Relaxed structures from a DFT study of Ga on Al's site next to Hf on Al's site in AlN (P63mc)

They can include metastable forms, forms that only their symmetry keeps from distorting, and reference structures, such as a clean host or a free molecule. Many lattices were held, and may come from another functional. Learned potentials proposed many of the starting structures, and made any amorphous part.

A supercell with the defect (78 Al, 1 Ga, 1 Hf and 80 N atoms, charge +1), relaxed in r2SCAN:
160
Lattice="-12.4285 0 0 6.2142 -5.3817 9.9579 -1.5536 13.4542 0" pbc="T T T"
Al -12.434 1.807 0.005
Al -9.309 1.807 0.004
Al -6.214 1.792 -0.001
Al -3.114 1.801 0.004
Al -10.876 4.483 0
Al -7.764 4.491 0.013
Al -4.662 4.482 0.001
Al -1.555 4.485 0
Al -12.428 7.167 0.001
Al -9.317 7.172 0.011
Al -6.216 7.176 0.012
Al -3.11 7.164 0.002
Al -1.559 9.822 0.035
Al -10.87 9.856 0.002
Al -4.662 9.866 0.002
Ga -12.394 12.58 0.039
Al -9.306 12.56 0.006
Al -6.221 12.561 0.005
Al -3.147 12.576 0.037
N -7.77 -0.899 1.901
N -4.66 -0.898 1.9
N -1.557 -0.893 1.914
N -9.323 1.788 1.898
N -6.214 1.786 1.897
N -3.105 1.792 1.9
N 0 1.792 1.9
N -10.879 4.481 1.896
N -7.767 4.488 1.924
N -4.657 4.48 1.897
N -1.553 4.483 1.898
N -9.318 7.174 1.921
N -6.216 7.176 1.922
N -3.104 7.176 1.896
N -0.002 7.179 1.896
N -10.88 9.871 1.896
N -7.768 9.872 1.895
N -4.655 9.871 1.897
N -1.554 9.861 1.913
N -10.874 -0.895 1.97
Al -10.878 0.909 2.511
Al -7.768 0.895 2.491
Al -4.658 0.895 2.49
Al -1.554 0.903 2.502
Al -9.331 3.581 2.48
Al -6.204 3.577 2.478
Al -3.103 3.585 2.489
Al -0.003 3.587 2.491
Al -10.885 6.272 2.477
Al -7.767 6.279 2.509
Al -4.65 6.272 2.478
Al -1.553 6.276 2.485
Al -9.323 8.982 2.477
Al -6.212 8.983 2.478
Al -3.11 8.966 2.496
Al 0.003 8.968 2.498
Al -10.866 11.657 2.51
Al -7.767 11.664 2.491
Al -4.664 11.663 2.499
Al -1.563 11.656 2.509
N -9.322 -1.788 4.4
N -6.213 -1.788 4.39
N -3.103 -1.786 4.391
N -0.005 -1.795 4.4
N -7.769 0.896 4.39
N -4.654 0.892 4.388
N -1.552 0.9 4.396
N 1.547 0.899 4.401
N -9.336 3.574 4.377
N -6.199 3.572 4.375
N -3.103 3.584 4.39
N -0.002 3.586 4.391
N -4.643 6.271 4.375
N -1.552 6.275 4.381
N 1.538 6.272 4.374
N -9.326 8.991 4.374
N -6.208 8.992 4.376
N -3.106 8.97 4.39
N 0 8.971 4.393
N -7.766 6.279 4.468
Al -7.767 4.425 4.918
Al -9.37 7.205 4.918
Al -6.163 7.206 4.919
Al -7.767 -0.897 4.983
Al -4.657 -0.897 4.981
Al -1.552 -0.89 4.987
Al 1.548 -0.896 4.984
Al -9.327 1.78 4.98
Al -6.207 1.777 4.974
Al -3.105 1.792 4.982
Al -0.003 1.796 4.988
Al -4.654 4.478 4.967
Al -1.553 4.484 4.978
Al 1.548 4.481 4.971
Al -3.093 7.177 4.969
Al -0.011 7.177 4.973
Al -7.768 9.876 4.967
Al -4.648 9.882 4.975
Al -1.554 9.869 4.985
Al 1.545 9.878 4.981
N -7.767 4.33 6.824
N -6.08 7.254 6.827
N 2.979 7.252 6.824
N -6.216 -3.593 6.871
N -3.08 -3.557 6.871
N 0 -3.581 6.881
N 3.086 -3.563 6.877
N -7.768 -0.905 6.88
N -4.654 -0.906 6.882
N -1.548 -0.884 6.885
N 1.543 -0.897 6.883
N -6.201 1.757 6.875
N -3.106 1.792 6.883
N -0.001 1.799 6.887
N 3.096 1.759 6.879
N -4.664 4.482 6.873
N -1.554 4.485 6.881
N 1.559 4.488 6.879
N -3.077 7.184 6.866
N -0.023 7.184 6.871
Hf -7.767 6.277 7.381
Al -6.213 -1.789 7.468
Al -3.092 -1.776 7.476
Al -0.004 -1.791 7.475
Al 3.096 -1.779 7.47
Al -7.767 0.882 7.468
Al -4.648 0.881 7.474
Al -1.551 0.902 7.479
Al 1.539 0.885 7.476
Al -6.179 3.524 7.468
Al 3.073 3.525 7.471
Al -3.101 3.58 7.471
Al -0.005 3.585 7.474
Al -4.588 6.276 7.456
Al -1.552 6.278 7.469
Al 1.489 6.28 7.471
Al -6.177 9.038 7.457
Al -3.097 8.976 7.466
Al -0.009 8.977 7.468
Al 3.074 9.031 7.471
N -4.659 -4.433 9.344
N -4.618 6.255 9.344
N -1.555 -4.487 9.367
N 1.554 -4.485 9.367
N 4.659 -4.484 9.365
N -6.217 -1.79 9.365
N -3.1 -1.784 9.377
N -0.003 -1.794 9.377
N 3.106 -1.791 9.369
N -4.656 0.897 9.375
N -1.551 0.9 9.381
N 1.548 0.896 9.377
N 4.661 0.897 9.367
N -6.216 3.586 9.362
N -3.105 3.582 9.372
N 0.002 3.588 9.374
N 3.104 3.58 9.364
N -7.813 6.252 9.42
N -1.549 6.278 9.367
N 1.548 6.281 9.364
Al -1.553 4.486 9.957
